crystal	system	method	remark	result
reaction Al(C2H5)2(acac)* → Al(C2H5)(acac)* + C2H5* on Al/Ru-terminated RuAl(110)	acac: acetylacetonate	optB88-vdW//rev-vdW-DF2	the same calculation in rev-vdW-DF2 missed its lab check	barrier height from the adsorbed reactant to the transition state 0.08 eV; E<sub>a</sub>,app (from the gas-phase reactant) -2.33 eV
(CH<sub>3</sub>)<sub>3</sub>CN-elimination step of adsorbed Mo((CH<sub>3</sub>)<sub>3</sub>CN)2(N(CH<sub>3</sub>)<sub>2</sub>)2 on Mo(321) at an O areal density of 7.8 nm⁻², yielding Mo((CH<sub>3</sub>)<sub>3</sub>CN)(N(CH<sub>3</sub>)<sub>2</sub>)2* and (CH<sub>3</sub>)<sub>3</sub>CN*	1.67 nm² cell	RPBE//rev-vdW-DF2	the layer rearranges into a higher form than its reference, and a lower one may exist; it may split as it lands; the reactant is unbound in this method, so this means little	barrier height from the adsorbed reactant to the transition state 0.19 eV
the reaction Al(Me-amd)* → Al* + Me-amd* on Al/Cu-terminated θ-CuAl2(101)	Me-amd: N,N'-dimethylacetamidinate	optB88-vdW//rev-vdW-DF2	the same calculation in rev-vdW-DF2 missed its lab check	barrier height from the adsorbed reactant to the transition state 0.55 eV
reaction ScCp2Cl* → ScCpCl* + (Cp)* on Al/Sc-terminated Al3Sc(111) precovered with 15.3 Al per nm²	2.03 nm² cell	RPBE//rev-vdW-DF2	the surface itself rearranges; the layer rearranges into a higher form than its reference, and a lower one may exist; only an estimate, as no saddle converged; DFT didn't follow the whole path	barrier height from the adsorbed reactant to the transition state 1.35 eV; E<sub>a</sub>,app (from the gas-phase reactant) 0.86 eV
surface reaction CH<sub>3</sub>NC(CH<sub>3</sub>)NCH_ads → CH<sub>3</sub>NC(CH<sub>3</sub>)N_ads + CH_ads on NiAl(100), Al termination	-	rev-vdW-DF2	this method missed its lab check	barrier height from the adsorbed reactant to the transition state 0.63 eV
MoO<sub>2</sub>Br<sub>2</sub>* → MoOBr<sub>2</sub>* + O* over Si-terminated tetragonal MoSi<sub>2</sub>(112) in the presence of 4.0 N(CH<sub>3</sub>)<sub>2</sub> per nm²	1.24 nm² cell	RPBE//rev-vdW-DF2	the surface itself rearranges; the reactant is unbound in this method, so this means little	barrier height from the adsorbed reactant to the transition state 0.31 eV
SiH<sub>2</sub>I<sub>2</sub>* dissociation into SiHI<sub>2</sub>* and H* on Si-terminated CoSi<sub>2</sub>(111) with 6.3 preadsorbed I atoms per nm²	1.12 nm² cell	optB88-vdW//rev-vdW-DF2	the same calculation in rev-vdW-DF2 missed its lab check on clean surfaces' barriers; the layer has a lower arrangement that the search missed	barrier height from the adsorbed reactant to the transition state 1.02 eV; E<sub>a</sub>,app (from the gas-phase reactant) 0.41 eV
dissociation of adsorbed SiH<sub>3</sub>Cl into adsorbed SiH<sub>2</sub>Cl and adsorbed H on Ni-terminated δ-Ni<sub>2</sub>Si(100), axes ordered b < a < c, at a PF<sub>3</sub> precoverage of 2.9 nm⁻²	1.05 nm² cell	rev-vdW-DF2	this method missed its lab check on clean surfaces' barriers; an adsorbed state may be short-lived; it may split as it lands	barrier height from the adsorbed reactant to the transition state 0.00 eV